GeO2 (Pna21, No. 33), neutral interstitial O, 24-atom host supercell, O-rich regime | DFT (r2SCAN) | formation enthalpy 1.91 eV